DFT results

hybrid DFT (HSE06) predicts that a manganese-on-aluminum substitution (Mn_Al) in wurtzite AlN (charge -1, spin 5/2, about C3v symmetry, nucleus: Al with 4 N at 1.89 Å, 4.99 Å from the atom with the most spin) has a ²⁷Al nuclear quadrupole coupling constant (NQCC) of 0.63 MHz, a spin-up minus spin-down electron count in the atom's Voronoi cell of 0.002 electrons, a s-projected spin magnetization within the atom's PAW sphere of 0.001 electrons and a PAW-sphere p spin population of the atom of 0.001 electrons.
DD-PBE0 on HSE06 geometries predicts that the hafnium–carbon complex (Hf_Al–C_Al) in corundum (Al2O3) (charge +1, spin 1/2, about C3 symmetry, nucleus: Al with 6 O at 1.77 to 2.21 Å, 3.0 Å from the atom with the most spin, mean of 3 alike) (remark: this charge is never the stable one; the sign means little, as η is near 1) has a ²⁷Al nuclear quadrupole coupling constant (NQCC) of -7.22 MHz.